Simulation summary

TPSS gives Zn2RuLa3 [P4/mmm] a density of states within about 0.2 eV of the Fermi level of 1.081 states/eV per atom.

r²SCAN+rVV10 gives Hf3Te2 [I4/mmm] a density of states within about 0.2 eV of the Fermi level of 0.425 states/eV per atom.

LDA predicts that CuRhMg4 [P4/mmm] has a density of states within about 0.2 eV of the Fermi level of 0.280 states/eV per atom.

LDA predicts that Al2Ni3PdTi2 [P-4m2] has a density of states within about 0.2 eV of the Fermi level of 0.842 states/eV per atom.